Computed values

zinc metavanadate (ZnV₂O₆) in Amm2 was studied in PBEsol+U, where its ⟨ε∞⟩ equals 3.793 and its mean long-wavelength refractive index equals 1.948.
K₂NbSbO₆ in Fm3̄m was studied in PBEsol, where its lowest Γ-point phonon frequency excluding acoustic modes (imaginary reported as negative) equals 142.0 1/cm, its ⟨ε∞⟩ equals 4.850, its average κL at room temperature equals 18.16 W/mK, its κl,avg (300 K, no isotope scattering) equals 18.34 W/mK, its mean long-wavelength refractive index equals 2.202 and its birefringence Δn (ne − no) equals 0.000.
Within HSE06, Ni2Bi in Fd-3m is found to have a calculated band gap of 0.00 eV.
Within PBEsol, Al₂Se₂Te in I4₁md is found to have an elastic modulus C33 of 40.13 GPa, an elastic modulus C44 of 18.35 GPa, a Poisson's ratio (Hill) of 0.216, a polycrystalline P-wave velocity of 3.382 km/s, a polycrystalline transverse sound velocity of 2.035 km/s and an elastic Debye temperature θD of 220.8 K.
Within LDA, HfZrIr₄Ga₂ in Cmmm (remark: doubtful: it includes the strain energy of another functional's geometry) is found to have a ΔEf of -0.77 eV/atom.
Mn₄Fe₃Ni in P4/mmm was studied in PBEsol, where its elastic modulus C13 equals 192.2 GPa, its elastic modulus C33 equals 255.8 GPa, its elastic modulus C44 equals 157.6 GPa, its maximum spin magnetic moment on a single atom equals 2.715 μB, its Poisson's ratio (Hill) equals 0.322 and its polycrystalline P-wave velocity equals 6.364 km/s.
Within PET-MAD-S 1.6 (machine-learned potential), Fr₆Se₂IBr in P6̄m2 is found to have a lowest Γ-point phonon frequency excluding acoustic modes (imaginary reported as negative) of -38.12 1/cm.
Within r2SCAN, Pb₃SnSeTe₃ in P4/mmm (+1% (001) biaxial strain) is found to have a relative change in the (001) interplanar spacing of -0.087 %.
MoIrAl in Imma was studied in PBEsol, where its cell volume per atom equals 14.5 Å³/atom.
Within evGW0@PBEsol, KIrS₂ in R3m is found to have a calculated smallest valence-to-conduction band gap at the same k-point of 2.110 eV.
Ga₅Al₂P₃Sb₄ in R3m (at p = 3 GPa) was studied in PBEsol, where its lowest Γ-point phonon frequency excluding acoustic modes (imaginary reported as negative) equals 27.89 1/cm.
CsInO₂ in R3̄m was studied in PBEsol+D3, where its ΔEf equals -1.81 eV/atom.
Within WC, Sc₃MnIn₂ in P4/mmm is found to have a magnetic moment of 0.15 μB/atom.
Sc₂AlF₉ in P3̄m1 was studied in PBEsol (remark: doubtful), where its directionally averaged hole effective mass (harmonic mean) equals 3.131 m_e.
MoNiAl2 in P4/mmm was studied in TM, where its ΔEf equals -0.34 eV/atom.
Al₅P₂As₂Bi in R3m was studied in HSEsol, where its cell volume per atom equals 23.1 Å³/atom.
Within PET-OMat-S+D3(BJ) (machine-learned potential), Y₂H₂SeS₃ in Pm (-0.75% uniaxial strain parallel to [010]) is found to have a cell volume per atom of 21.3 Å³/atom.
Within HSE06, W₂IrRu in I4/mmm is found to have a cell volume per atom of 14.6 Å³/atom.
LaTeO₃F in P1̄ was studied in PBEsol, where its K0 equals 28 GPa.
Within r2SCAN, NaCuHgSnSe₄ in I4̄ is found to have a calculated smallest valence-to-conduction band gap at the same k-point of 0.241 eV.
Within GW (G₀W₀@PBEsol), In4Al3P6Sb in Cm (+1.5% shear strain between [001] and [010]) is found to have a calculated band gap of 1.68 eV.
CsScCdBr6 in P312 was studied in PBEsol (remark: doubtful), where its directionally averaged hole effective mass (harmonic mean) equals 3.313 m_e.
BaPb₃Se₄ in Cmmm was studied in LDA, where its GH equals 26.87 GPa, its modulus of elasticity (Hill average) equals 69.17 GPa, its Poisson's ratio (Hill) equals 0.287, its polycrystalline P-wave velocity equals 3.430 km/s and its polycrystalline transverse sound velocity equals 1.874 km/s.
Within MACE-MPA-0 (machine-learned potential), Na2CdSnSe4 in I-4 is found to have a GH of 7.41 GPa, a modulus of elasticity (Hill average) of 20.36 GPa, an elastic modulus C11 of 39.50 GPa, an elastic modulus C12 of 21.67 GPa, an elastic modulus C13 of 23.91 GPa and an elastic modulus C33 of 27.13 GPa.